{"compound": "Al1 N4 Y3", "space_group": "P-43m", "method": "HSE06@PBE", "calculated band gap Eg [eV]": 1.78}
{"compound": "Pb1 Te2 Zn1", "space_group": "R-3m", "method": "PBE", "remark": "doubtful: it includes the strain energy of another functional's geometry", "heat of formation [eV atom⁻¹]": -0.25}
{"compound": "δ-titanium hydride", "system": "+2.4% uniaxial strain along [111]", "method": "LDA", "remark": "without LO-TO splitting", "highest phonon wavenumber at q = 0 (without LO–TO splitting) [cm⁻¹]": 1373}
{"compound": "YSc5N6", "space_group": "P-3m1", "system": "-2.4% biaxial strain in the (0001) plane", "method": "PBEsol", "volume [Å³ per atom]": 11.3}